Calculated properties

| formula | space group | method | computed band gap [eV] |
|---|---|---|---|
| Ca₃Cu₁₂NiO₁₆ | Fmm2, #42 | HSE | 2.24 |
| Sc₇ZrAs₈ | Fm3̄m, #225 | r²SCAN | 0.00 |
| TeSe₃O | P1, #1 | HSE | 1.85 |
| TlCuF₃ | I4/mcm, #140 | HSE | 3.66 |
| Li2SrS2 | Pnma | HSE | 3.90 |
| Sr₂ZrTiO₆ | P2₁/c, #14 | r²SCAN | 3.15 |
| CsMo₂₀Sb₈P₁₆ | P6̄m2, #187 | GGA-PBEsol | 0.00 |
| Ba₄Pd₂ZrO₈ | Immm, #71 | HSE | 1.74 |